{"compound": "Sr2MgRhO6", "space_group": "R-3", "method": "SevenNet-l3i5 (machine-learned potential)", "lowest ω_opt(Γ) (< 0 if imaginary) [1/cm]": 27.92}
{"compound": "CaAg6Sb2", "space_group": "#123", "method": "r2SCAN meta-GGA", "volume [A^3/atom]": 22}
{"compound": "TiGeO4", "space_group": "#82", "system": "+1.5% biaxial strain in the (001) plane", "method": "DFT (PBEsol)", "remark": "doubtful", "hole effective mass (harmonic mean over directions) [m_0]": 3.084}
{"compound": "Ca3CdNb2O9", "space_group": "#164", "method": "DFT (PBEsol)", "remark": "doubtful", "hole effective mass (harmonic mean over directions) [m_0]": 1.199}